{"formula": "2H-YCuO2", "sg": "P63/mmc", "case": "Au substituting for Cu, 1 in 8", "xc": "hybrid DFT (HSE06)", "calculated largest eigenvalue gap in the neighborhood of the Fermi level [eV]": 3.813, "calculated E_LUMO − E_HOMO [eV]": 3.813, "measured": "undoped YCuO2 (phase not stated): optical gap = 3.5 eV"}